Simulation summary

HSE06 on r²SCAN geometries predicts that a Ga atom (bonded to 4 O; 2.72 Å from the defect) at an O vacancy (charge +2; the missing O was bonded to 3 Ga; nearest metals Ga at 1.7 Å, Ga at 2.1 Å, Ga at 2.7 Å, Ga at 2.7 Å and In at 3.3 Å) in non-crystalline InGaZnO4 formed by cooling at 3 kelvin per picosecond (remark: such values missed their lab check; a learned potential made the glass; includes a lasting rearrangement of the glass) has a ⁷¹Ga QCC (C_Q) of -11.4 MHz.
r²SCAN on r²SCAN+rVV10 geometries gives a C atom (in C13H17HfO; bonded to 3 C and Hf; one of 2 alike) of the adsorbed product of the step O-H* + Hf(MeCp)2Me(OMe) → O-Hf(MeCp)2(OMe)* + CH4 on (101) face of alpha-cristobalite SiO2 carrying 4.9 hydroxyls per square nanometre as single silanols (coverage 0.61 × 10¹⁴ cm⁻²) (remark: the product may have lower forms) a ground-state partial charge on C from Bader analysis of -0.08 e, a net Bader charge of the core-ionized carbon atom, core-hole charge included of -1.24 e, a number of electrons gained by the adsorbate on core-hole formation from Bader analysis, which overestimates the charge transfer of 0.09 and an initial-state C 1s CLS range over like atoms (max − min) of 0.14 eV.